Calculated properties

[RPBE on rescaled r²SCAN geometries] Ru (P6₃/mmc), suspended (112̄0)-oriented film, 0.68 nm in thickness,, 5-atomic-layer slab, ordered F adsorption on the top side at a coverage of 5 × 10¹⁴ atoms/cm² (remark: not checked against measurements): adsorption energy per F atom relative to ½ F₂ (negative = bound, no ZPE) = -3.23 eV